DFT results

## baddeleyite (ZrO2), Be on the Zr site (Be_Zr), charge -1, spin 1/2, about C1 symmetry, nucleus: Zr with 7 O at 2.03 to 2.29 Å, 4.25 Å from the atom with the most spin
DFT-HSE06 results
remark: this charge is never the stable one; the isotropic part lacks core polarization
axial ⁹¹Zr hyperfine coupling b (A∥ = a + 2b): -5.47 MHz